## CaPtAgGe2 [I-4m2]
r2SCAN meta-GGA results
softest optical mode frequency at q = 0 (negative if unstable): 42.81 1/cm

## KGaGeSe4 [I-4]
PBEsol+D3(BJ) results
harmonic average of the effective mass of holes over crystal directions: 1.937 mₑ

## K4Sr4AsPBi2 [I4mm]
GW (G0W0 from HSE06) results
calculated band gap: 1.4 eV

## IrPt4 [I4/m]
r2SCAN meta-GGA results
atomic volume: 15 Å³/atom